| crystal | symmetry | system | functional | average DOS within approximately ±0.4 eV of the Fermi level [states/eV per atom] |
|---|---|---|---|---|
| ScHfTe$_{4}$ | No. 10 | Ti incorporated on the Hf sublattice, 1 of 4 replaced | r²SCAN+SOC | 0.372 |
| Mg2Ag3In | Cmmm | Ga substituting for In, 25% Ga | DFT (LDA) | 0.265 |
| Y$_{6}$GaSn$_{2}$ | No. 189 | neutral Ga-on-Sn antisite defect, 27-atom supercell | hybrid DFT (HSE06) | 0.970 |
| Sc3HfAl8 | P3m1 | neutral Sc vacancy (next to 12 Al, 1 Hf and 3 Sc), 36-atom cell | hybrid DFT (HSE06) | 0.427 |
| TaW$_{2}$MoP$_{4}$ | No. 156 | - | DFT (LDA) | 0.417 |
| TaTi$_{5}$O$_{12}$ | No. 12 | neutral Ti vacancy (site 3 of 3), 36-atom supercell | DFT (r2SCAN) | 0.337 |
| Sc2Ni4GaGe3 | P-4m2 | Zn substituting for Ga, 1 in 4 | DFT (PBEsol) | 0.630 |
| Sr6AuN | C2/m, #12 | neutral vacant strontium site (9-fold site), 32 atoms per supercell | rev-vdW-DF2 | 0.791 |